1. cleavage of the In–P bond by aqueous OH⁻ in the In(OH)2(H2O)-PH2 cluster model of InP, without additional explicit water molecules, etchant 1 mol L⁻¹, hydrolysis route: LC-ωPBE-D3(BJ)/SMD//B3LYP-D4 (remark: this method missed its lab check; the change with temperature is unreliable; the metal has fewer neighbors than in many solids, so may react far more easily than its film; the metal may hold too few waters; with so few waters the barrier may be far off; ωB97M-V's barriers on metals are below measured ones) decadic logarithm of the Eyring–Polanyi rate per bond in s⁻¹ at 80 °C with etchant at 1 mol dm⁻³ -2.8
2. acid hydrolysis of the In–Sb bond in the InSb cluster model InCl2(H2O)-SbH2 by aqueous H3O⁺, 3 more waters included explicitly, 1 mol dm⁻³ etchant, proceeds by hydrolysis: ωB97M-V/C-PCM//B3LYP-D4 (remark: this method missed its lab check; the metal has fewer neighbors than in many solids, so may react far more easily than its film; the metal may hold too few waters; ωB97M-V's barriers on metals are below measured ones) decadic logarithm of the Eyring–Polanyi rate per bond in s⁻¹ at 25 °C with etchant at 1 mol dm⁻³ -7.3